First-principles data

(101)-oriented α-cristobalite SiO2 with a single-silanol surface concentration of 4.9 × 10¹⁴ cm⁻², C atom (in a molecule with no bond to the surface; bonded to 2 H and 2 C; one of 2 alike) of intact adsorbed BuOH, coverage 0.61 per nm²; r2SCAN on r2SCAN+rVV10 geometries; Bader charge of C (ground state): 0.03 e; Bader charge of C (with the core hole, counting its charge): -1.08 e; adsorbate's gain of Bader electrons with the core hole (which overstates the charge transfer): 0.05; range of the initial-state C 1s shifts over the like atoms (highest less lowest): 0.24 eV